Calculated properties

We ran HSE12s on a (0001) film of Ti3Mo2 (about 9 Å thick ({111} on the underlying cubic axes), with Mn for the outermost Ti) and found that its work function is 4.73 eV.

We ran GAM on a (110) slab of RuPdAs (ruthenium palladium arsenide) in F4̄3m (12.1 Å slab) and found that its work function is 4.50 eV.

When a (001) slab of Co₂Ag₂Cu₃ intermetallic in C2/m (11.8 Å slab) is calculated with optPBE-vdW, the work function is 4.36 eV.

When the (100) surface of Au2In2Bi in Cmc21 (6.4 Å film) is calculated with HISS, the work function is 4.35 eV.

We ran GGA-PBEsol on a (101̄0) slab of Ca₄Zn₃Sn intermetallic in R3̄m (6.0 Å slab) and found that its work function is 2.97 eV.

When the (110) surface of WCr5 in C2/m (11.0 Å film) is calculated with HSE12s, the work function is 4.13 eV.

When a (100) slab of CoNi₂Zn intermetallic in I4/mmm (3.5 Å slab) is calculated with SOGGA, the work function is 4.65 eV.

When a (112̄0) slab of MgIr₂Zn₆ intermetallic in R3̄m (7.3 Å slab) is calculated with r²SCAN, the work function is 4.15 eV.

We ran GGA-PBEsol on the (110) surface of Y4Au3Zn in P4/mmm (7.5 Å film) and found that its work function is 3.42 eV.

When a (010) slab of Y₄Co₄Ga intermetallic in C2/m (6.0 Å slab) is calculated with HSE (remark: doubtful), the work function is 3.43 eV.

We ran SOGGA on CsCl-type VRu (110) (8.4 Å slab) and found that its work function is 4.67 eV.

When a (0001)-cut slab of Ir₄Co intermetallic (approx. thickness: 11 Å, orientation: {111} (parent cubic basis), substitution: Rh for outermost Ir) is calculated with MS1, the work function is 5.09 eV.

When a (112̄0) slab of MgVN₂ (magnesium vanadium nitride) in R3̄m (7.2 Å slab) is calculated with LDA, the work function is 3.60 eV.

When a (100)-cut slab of LaCoNiP₂ (lanthanum cobalt nickel phosphide) (approx. thickness 8 Å, Sc instead of the outermost La) is calculated with HSE, the work function is 4.54 eV.

When a (110) slab of Zr₄RuRh intermetallic in P4/mmm (4.6 Å slab) is calculated with HSE, the work function is 3.76 eV.

When a (110) slab of Ti₂Ni₂AlBi intermetallic in I4̄2d (6.2 Å slab) is calculated with HSE, the work function is 4.02 eV.

We ran r²SCAN on the (110) surface of NbCoNiAl in F-43m (8.3 Å film) and found that its work function is 4.39 eV.

When a (11-20) film of HfZrBiSb (about 10 Å thick, with Pb for the outermost Bi) is calculated with HSE03, the work function is 3.94 eV.

When a (010) slab of BaCaNi intermetallic in P2₁/m (4.2 Å slab) is calculated with N12, the work function is 2.25 eV.

We ran HSE12s on the (11-20) surface of YAgAl in P-6m2 (6.9 Å film) (remark: doubtful: the cells may differ in a second way, such as a distortion that only some of them made, so their differences needn't come from the stated change) and found that its work function is 3.80 eV.

We ran HSE on a (010) slab of Sr₂NiGe₂ (strontium nickel germanide) in C2/m (8.6 Å slab) and found that its work function is 3.08 eV.

We ran HSE on the (11-20) surface of GdCd2 in P6/mmm (9.8 Å film) and found that its work function is 3.89 eV.

We ran HSE on a (010) film of HfCo6Zn5 (about 12 Å thick ({110} on the underlying cubic axes), with Hg for the outermost Zn) (remark: doubtful) and found that its work function is 4.55 eV.

We ran GGA-PBEsol on a (101̄0) slab of KYTe₂ (potassium yttrium telluride) in R3̄m (10.2 Å slab) and found that its work function is 3.39 eV.

When the (10-10) surface of Ti3Ir2In3 in P-62m (6.3 Å film) is calculated with r²SCAN, the work function is 4.31 eV.

We ran HSE on a (110) slab of Zr₄TiN₅ (zirconium titanium nitride) in I4/m (5.0 Å slab) and found that its work function is 2.42 eV.

When a (100) film of YZnGa3 (about 8 Å thick, with In for the outermost Ga) is calculated with GGA-PBEsol, the work function is 4.09 eV.

We ran r²SCAN on a (100) slab of Ni₅Ge (nickel germanide) in Cmmm (3.5 Å slab) and found that its work function is 4.79 eV.

We ran HSE on a (010) slab of Ba₅Ca intermetallic in Amm2 (4.3 Å slab) and found that its work function is 2.30 eV.

We ran GGA-PBEsol on a (100) slab of PdNiP (palladium nickel phosphide) in P4/nmm (14.3 Å slab) and found that its work function is 5.15 eV.

We ran r²SCAN+SOC on a (101) slab of Ta₄W₅ intermetallic in I4/mmm (12.1 Å slab) and found that its work function is 3.96 eV.

We ran r²SCAN+rVV10 on a (100) slab of LaRhNiGa₂ intermetallic in P4/nmm (6.4 Å slab) and found that its work function is 3.84 eV.